MoNi3 (space group Pmmn), r2SCAN structure, axes a < c < b / r2SCAN + SOC / ballistic conductance per unit area across the (111) plane: 0.680 ×10¹⁵ S/m²
2H-WS₂, Na(W) / r2SCAN+rVV10 (remark: this charge state isn't settled) / Q_Bader(Na), q = -1: 0.81 e / Q_Bader(Na), q = -3: 0.81 e
GaMe3 adsorbed on Ru(0001), with a quarter layer of O in hcp hollows (2×2), coverage 0.99 per nm², intact / r2SCAN+rVV10 (remark: at best metastable, as a reacted form is lower in r2SCAN+rVV10) / shortest Ga(adsorbate)-O(surface) bond length: 2.12 Å / shortest H(adsorbate)-Ru(surface) bond length: 2.00 Å / largest Δd(Ga-C) on adsorption: 0.070 Å / largest Δd(C-H) on adsorption: 0.034 Å
protolytic elimination of HCl from MoCl₄ + N₂H₄ to form Mo(NH₂NH)Cl₃ in the gas phase / r2SCAN-D4//ωB97X-D3(BJ) (remark: the same calculation in ωB97M-V missed its lab check on activation energies; the saddle lies below the separated products) / TS enthalpy relative to isolated reactants (triplet surface, T = 298 K): -27.4 kJ/mol
ordered In₀.₁₂₅Al₀.₈₇₅N (space group Cm, no. 8), Cd(Al), ordered alloy, Wyckoff position 2a, coordinated by 4 N at an average distance of 1.91 Å / DD-RSH-CAM (remark: a lower state may be missing; this method missed its lab check on levels) / zero-phonon transition energy for electron capture by the q = 0 defect: 3.78 eV / relaxation energy for electron capture in charge state 0: 0.62 eV / average vibrational quantum for electron capture by a centre of charge 0: 74 meV / lower bound on the Huang–Rhys factor S for electron capture in charge state 0: 8.4 / classical barrier for electron capture by multiphonon emission at a center of charge 0: 4.04 eV / vertical emission energy for radiative electron capture by the 0 state: 3.16 eV
Na2PdH2 (space group I4/mmm), r2SCAN structure / HSE06 + Boltzmann transport with a constant mean free path (remark: not checked against measurements) / three-axis-averaged transverse orbital Δρ/ρ(0) at Bℓ = 100 T nm (ℓ the mean free path): 2.7 % / three-axis-averaged transverse orbital Δρ/ρ(0) at Bℓ = 1000 T nm (ℓ the mean free path): 130 % / longitudinal orbital magnetoresistance Δρ/ρ at Bℓ = 100 T nm, averaged over three axes: 1.1 % / longitudinal orbital magnetoresistance Δρ/ρ at Bℓ = 1000 T nm, averaged over three axes: 11 %
Cl substituting for Co at the coincidence interface of Si-terminated CoSi2(111) with β-Si3N4(0001), substituting on the most compressed Co site, one solute atom per 0.49 nm², matched at 4:1 surface cells, rotated by 0°, Si₃N₄ strained by -1.2% and -1.2% / r²SCAN (remark: not checked against measurements; an idealized interface, with no sites tried inside the Si3N4) / solute segregation energy, referenced to a substitutional site in bulk CoSi₂ (negative values favour segregation): -0.06 eV
N-adatom 2×2 surface of GaN(0001), covered with H, reaction In(CH3)3(g) + H* → In(CH3)2* + CH4(g) (exchange with a surface group; the molecule's C atom bonds to the surface group's H atom, and the rest of the molecule stays on the surface) at a surface N adatom, 1.05 nm² slab cell / rev-vdW-DF2//r2SCAN+rVV10 (remark: not checked against measurements) / ΔE_ads before reaction (negative if bound): -0.77 eV / overall reaction energy, from separated reactants to separated products: -0.79 eV / pre-desorption reaction energy, from separated reactants to adsorbed products: -1.00 eV / desorption energy of the volatile product: 0.21 eV
amorphous Si₃N₄, surface groups: 4.3 NH₂/nm² + 4.3 NH/nm², reaction NH2* + aniline → NHPh* + NH3, lateral cell area: 1.16 nm² / ωB97M-V//r2SCAN+rVV10 (remark: not checked against measurements; its edge-sharing tetrahedra may be unusually reactive; one patch of a glass that a learned potential made; the slab has a lower form) / final-state energy with products adsorbed, relative to reactants at infinite separation: -0.81 eV / energy of the separated products relative to the separated reactants: -0.32 eV / ΔE_des (gaseous product): 0.50 eV
diamond (C), Sb(C), neutral charge state, 1 unpaired electron, defect concentration 1 × 10²⁰ cm⁻³ / r2SCAN + T-matrix and Boltzmann transport (remark: this method missed its lab check; leaves out scattering by the defect's spin or reorientation; rough, as its electronic state depends on the k-points; the force constants are rough; sensitive to a small gap between the defect's levels) / lattice thermal conductivity reduction at 300 K: 83 % / defect-induced thermal resistivity at 300 K: 2.1 m K/kW
Ta at the [1̄11] Σ13 (431) symmetric tilt grain boundary in bcc Mo, 1.01 nm² per solute atom / r²SCAN (remark: not checked against measurements) / E_seg^FS (substitutional site in bulk Mo → as-cleaved surface site, negative = bound): 0.03 eV
InGaZnO₄ quenched into the amorphous state at 3 K ps⁻¹, O atom (bonded to 2 In, 1 Ga and 1 Zn; 3.19 Å from the defect) at interstitial H (charge +1; as a hydroxyl; nearest metals Zn at 2.3 Å, Ga at 2.4 Å, Zn at 2.4 Å, In at 2.6 Å and Zn at 2.7 Å) / HSE06 on r2SCAN geometries (remark: such values missed their lab check; a learned potential made the glass) / ¹⁷O C_Q: -3.06 MHz
bare RuAl(110), surface Al atom (bonded to 6 Ru and 3 Al, and to O of the adsorbate; 0.1 Å above the adsorbate-free surface's top heavy atom) beside intact adsorbed EtCOOH, coverage 1.00 per nm² / r2SCAN on r2SCAN+rVV10 geometries / ground-state q_Bader(Al): 1.93 e / net Bader charge of the core-ionized aluminum atom, core-hole charge included: 0.74 e
2H-AlN, As(N), charge +2, spin 1, about Cs symmetry, nucleus: Al with 4 N at 1.85 to 2.15 Å, 1 As at 2.49 Å and 3 Al at 2.62 Å, 2.49 Å from the atom with the most spin / PBEsol on HSE06 geometries (remark: the isotropic part lacks core polarization) / a_iso(²⁷Al): -8.62 MHz / ²⁷Al anisotropic hyperfine constant b (A∥ = a + 2b): 1.97 MHz
the reaction SiCH2CHCH2* → CH2CHCH2* + Si* on Ni/Si-terminated NiSi(111) / harmonic transition-state theory on RPBE//rev-vdW-DF2 / log10 of the reverse reaction rate per site in s⁻¹ at unit coverages and 300 °C: 5.6
rutile TiO2 with 2 La for Ti and 1 O vacancy in 12 formula units, lowest arrangement found, stress-free, space group P1, the ideal rutile cell's axes a ≤ b, single domain at 0 K and fixed strain / r2SCAN+rVV10 with PBEsol's Born charges and ε∞ (remark: this method missed its lab check; the rutile cell is probably only metastable; the rutile cell is partly reconstructed; the rutile cell can't hold a distortion that may lower it; the cell is polar, so this may be a frozen ferroelectric's response; undoped rutile TiO2 comes out much too soft) / isotropic average of the static dielectric tensor: 50.0 / static k-value in the a direction: 43.9 / static permittivity εb: 64.5 / c-axis static dielectric constant: 41.6
Ir (space group Fm3̄m, no. 225), unsupported (110) film with a thickness of 0.27 nm, made, at 300 K, for charge transport in the [11̄0] direction in a slab of 2 atomic planes / PBEsol on rescaled r2SCAN geometries (remark: not checked against measurements) / ballistic Landauer conductance per unit width at μ − EF = -0.2 eV: 6.12 G₀/nm / ballistic Landauer conductance per unit width at μ − EF = -0.1 eV: 6.24 G₀/nm / ballistic Landauer conductance per unit width at μ − EF = +0.1 eV: 6.87 G₀/nm / ballistic Landauer conductance per unit width at μ − EF = +0.2 eV: 7.17 G₀/nm
gas-phase SiH₂Cl₂ oxidative addition at the iridium center of [Ir(acac)(CO)₂] affording [Ir(SiH₂Cl)(acac)Cl(CO)₂], acac: acetylacetonate / transition-state theory with Eckart tunneling on ωB97M-V//ωB97X-D3(BJ) (remark: this method missed its lab check on rates; part of the path wasn't followed, so the barrier may be higher; may be far slower at low pressure) / log₁₀ of the rate coefficient in cm³ molecule⁻¹ s⁻¹ at 100 °C in the high-pressure limit: -26.8 / log₁₀ of the rate coefficient in cm³ molecule⁻¹ s⁻¹ at 200 °C in the high-pressure limit: -24.4 / log₁₀ of the rate coefficient in cm³ molecule⁻¹ s⁻¹ at 300 °C in the high-pressure limit: -22.7 / log₁₀ of the rate coefficient in cm³ molecule⁻¹ s⁻¹ at 400 °C in the high-pressure limit: -21.6
Al₃Pt₂ (space group P3̄m1, no. 164), Pt–vacancy pair on the Al sublattice / r2SCAN + transition-state theory with r2SCAN vibrations (remark: this method missed its lab check on diffusion in compounds; its lowest form is 2 × Al vacancy plus Pt interstitial; a lower path may exist) / log₁₀ of the defect's own diffusivity parallel to c (cm²/s, not multiplied by defect concentration) at 300 °C: -13.6
bare Cu(111), reaction SiH3(NiPr2) → SiH2(NiPr2)* + H* (SiH3(NiPr2) = (diisopropylamino)silane) at a full inhibitor layer of butanethiol (bound by BuSH → C4H9S* + ½ H2; 6.1 per nm²), less one molecule per cell,, 1.48 nm² cell, gas at 10 Pa / transition-state theory on r2SCAN+rVV10 (remark: not checked against measurements; assumes that the H is carried off; with estimated vibrations) / log10 of the site-normalised net rate (s⁻¹) at 150 °C, parallel reactions not considered: -15.4 / log10 of the site-normalised net rate (s⁻¹) at 250 °C, parallel reactions not considered: -12.7 / log10 of the site-normalised net rate (s⁻¹) at 350 °C, parallel reactions not considered: -10.8
aqueous GeH(SiH₃)₂-SiH₃ + HF reaction (Ge–Si cleavage, SiGe cluster model), extra explicit H2O: 3, etchant: 1 mol/L, pathway: direct, no adduct / r2SCAN-D4/SMD//B3LYP-D4 (remark: this method missed its lab check; ωB97M-V's barriers for Ge and SiGe are far above those from measured etch rates) / overall free-energy barrier ΔG‡ (25 °C, largest climb from the reactants or any earlier minimum): 179.4 kJ/mol / log10 of the pseudo-first-order Eyring rate constant per bond in s⁻¹ at 25 °C and 1 mol/L etchant: -18.6
the reaction NH3* + I* → NH2* + HI* on Al-terminated γ-TiAl(110) / harmonic transition-state theory on rev-vdW-DF2 (remark: this method missed its lab check on barriers; a lower minimum lies just before the saddle; only an estimate, as no saddle converged) / lg(kf/s⁻¹) at 200 °C, site-normalised, unit coverages: -3.0 / lg(kf/s⁻¹) at 300 °C, site-normalised, unit coverages: -0.1 / lg(kf/s⁻¹) at 400 °C, site-normalised, unit coverages: 2.0
a-Al₂SiO₅, reaction Si-O + NH3 → Si-NH2 + H-O of one molecule with one Si-O bond, one representative 1.61 Å Si–O bond in a 150° Si–O–Al linkage, with 4 O ligands on the attacked Si and 1 Si and 1 Al on the leaving O / r2SCAN on r2SCAN+rVV10 geometries (remark: not checked against measurements; a learned potential made the glass; other bonds change too; the search is unsure in glasses with a metal) / energy of the pre-reaction complex relative to the gas-phase molecule and the bare glass: 1.70 eV
(1̄11)-oriented monoclinic HfO₂ after surface hydroxylation (2.3 × 10¹⁴ terminal and 2.3 × 10¹⁴ bridging OH groups/cm²), F atom (bonded to Hf, and to Hf of the surface; one of 2 alike) of intact adsorbed HfF4, adsorbate coverage of 0.76 per nm² / r2SCAN ΔSCF on r2SCAN+rVV10 geometries (remark: not checked against measurements) / F 1s core-level shift with respect to Hf-bound F in gaseous HfF₄: -2.05 eV / initial-state contribution to the F 1s core-level shift relative to F bonded to Hf in gas-phase HfF₄: -0.50 eV / final-state contribution to the F 1s core-level shift relative to F bonded to Hf in gas-phase HfF₄: -1.55 eV
TiCu4 (space group Pnma), r2SCAN structure, axes b < a < c / LAK + Boltzmann transport with a constant mean free path (remark: not checked against measurements) / three-axis-averaged transverse orbital Δρ/ρ(0) at Bℓ = 100 T nm (ℓ the mean free path): 2.0 % / three-axis-averaged transverse orbital Δρ/ρ(0) at Bℓ = 1000 T nm (ℓ the mean free path): 47 % / longitudinal orbital magnetoresistance Δρ/ρ at Bℓ = 100 T nm, averaged over three axes: 1.1 % / longitudinal orbital magnetoresistance Δρ/ρ at Bℓ = 1000 T nm, averaged over three axes: 21 %
amorphous SiO₂ capped with amorphous HfO₂, O atom (bonded to 1 Si at 1.63 Å and 1 Ti at 1.78 Å with an angle of 170°; bonded to the added Ti; 0.6 Å into the amorphous SiO2 from the interface) at Ti on Hf's site (charge 0; 0.4 Å into the amorphous HfO2 from the interface) in a stack / PBEsol ΔSCF on HSE06 geometries (remark: atoms' shifts narrowly missed their lab check; one small model of the interface) / O 1s CLS vs. the same atom with the defect absent: -0.30 eV / contribution of initial-state effects to the oxygen 1s XPS shift compared with the same atom without the defect: 0.00 eV / final-state contribution to the O 1s core-level shift relative to the same atom without the defect: -0.30 eV
polar Pca2₁ HfO₂ with cation-site fractions of 6.25% In and 6.25% Nb, stress-free, one Hf₂₈In₂Nb₂O₆₄ SQS, homogeneous ferroelectric reversal, oxygen shifting across the cation planes via the Pbcm phase / GGA-PBEsol (remark: the same calculation in r2SCAN+rVV10 missed its lab check; real films switch at far lower fields) / intrinsic coercive field from the maximum slope of the switching path, forward: 17.5 MV/cm / backward intrinsic coercive field (maximum-slope estimate from the switching path): 17.1 MV/cm
beta-Ga₂O₃ (space group C2/m, no. 12), Snᵢ, at the energy minimum of the migration path / GGA-PBEsol (remark: a rival form or path lies close; not checked against measurements) / trace of the relaxation volume tensor for q = +2, EF at the VBM: 25.2 Å^3 / relaxation volume in charge state +2 with the Fermi level at the conduction band minimum: 39.9 Å^3
a-SiO₂ (4.1 OH/nm²), reaction O-H* + MoOCl4 → O-MoOCl3* + HCl at a full inhibitor layer of butylphosphonic acid (bound by BuPO3H2 + OH* → PC4H10O3* + H2O; 3.4 per nm²), less one molecule per cell,, lateral cell area: 1.45 nm² / r2SCAN+rVV10 (remark: one patch of a glass that a learned potential made; the slab has a lower form) / q_Bader of the reacting O atom at the transition state: -1.40 e / q_Bader of the reacting H atom at the transition state: 0.50 e / q_Bader of the reacting Mo atom at the transition state: 2.48 e / q_Bader of the reacting Cl atom at the transition state: -0.53 e
Ca_i in amorphous SiO₂, charge state +1, EF at midgap, averaged over the lowest-energy site of each cell / PBEsol on r2SCAN geometries (remark: not checked against measurements; a learned potential made the glass) / insertion energy relative to bulk Ca: -0.79 eV / solution energy (atomic Ca reference): -2.90 eV
Ir single atom on pristine 1T-phase HfS₂ monolayer, free-standing, at the highest point of the minimum-energy path through the sheet / r2SCAN+rVV10 / out-of-plane distance from the center plane of the sheet: 0.10 Å / net Bader charge of Ir: -0.23 e / local magnetic moment on the Ir atom from Hirshfeld partitioning: 0.19 μ_B / net magnetic moment (spin): 1 μ_B / shortest iridium–sulfur distance: 2.38 Å / shortest iridium–hafnium distance: 2.51 Å
manganese–molybdenum neutral-atom pair in isolation, b = 0 trajectory on the lowest electronic state found, as a function of relative translational energy / scalar-relativistic Hartree-Fock (remark: not checked against measurements) / r_min(E = 3000 eV): 0.4124 Å